DFT results

* amorphous In-Ga-Zn oxide (In:Ga:Zn = 2:2:1), O atom (bonded to 1 In, 1 Ga and 2 Zn; 3.80 Å from the defect) at interstitial H (charge -1; as a hydroxyl; nearest metals Zn at 2.5 Å, In at 2.7 Å, In at 2.8 Å, Ga at 2.9 Å and Zn at 2.9 Å): r²SCAN (remark: not checked against measurements; a learned potential made the glass; it may ionize in a larger cell; metals trap two of the electrons, and in HSE06 such forms are almost never as stable as charge +1; includes a lasting rearrangement of the glass; without the cell's charged background, about 0.2 eV higher per unit of positive charge; with the core hole its sign may differ) initial-state O 1s binding-energy shift (relative to its element's mean in the defect-free film) 0.51 eV, initial-state O 1s binding-energy shift (relative to the same atom without the defect) 0.16 eV
* a-In–Ga–Zn–O with cation ratio In:Ga:Zn = 5:1:6, O atom (bonded to 2 In and 1 Zn; 2.93 Å from the defect) at an O vacancy (charge +2; the missing O was bonded to 2 In and 2 Zn; nearest metals Zn at 2.0 Å, Zn at 2.4 Å, In at 2.4 Å, In at 2.7 Å and Zn at 3.0 Å): r²SCAN (remark: not checked against measurements; a learned potential made the glass; without the cell's charged background, about 0.2 eV higher per unit of positive charge; with the core hole its sign may differ) initial-state O 1s binding-energy shift (relative to its element's mean in the defect-free film) 0.41 eV, initial-state O 1s binding-energy shift (relative to the same atom without the defect) 0.61 eV
* amorphous In-Ga-Zn oxide (In:Ga:Zn = 1:3:6), O atom (bonded to 1 In, 1 Ga and 2 Zn; 2.63 Å from the defect) at an O vacancy (charge +2; the missing O was bonded to 1 In, 2 Ga and 1 Zn; nearest metals Zn at 2.3 Å, In at 2.6 Å, Ga at 2.8 Å, Ga at 2.9 Å and Ga at 3.1 Å): r²SCAN (remark: not checked against measurements; a learned potential made the glass; without the cell's charged background, about 0.2 eV higher per unit of positive charge; with the core hole its sign may differ) initial-state O 1s binding-energy shift (relative to its element's mean in the defect-free film) 0.23 eV, initial-state O 1s binding-energy shift (relative to the same atom without the defect) 0.37 eV
* a-GaZnO (Ga:Zn = 2:1), O atom (bonded to 3 Ga; 3.14 Å from the defect) at interstitial H (charge +1; as a hydroxyl; nearest metals Ga at 2.2 Å, Ga at 2.3 Å, Ga at 2.6 Å, Ga at 2.8 Å and Ga at 3.4 Å): r²SCAN (remark: not checked against measurements; a learned potential made the glass; without the cell's charged background, about 0.2 eV higher per unit of positive charge; with the core hole its sign may differ) initial-state O 1s binding-energy shift (relative to its element's mean in the defect-free film) 0.24 eV, initial-state O 1s binding-energy shift (relative to the same atom without the defect) -0.04 eV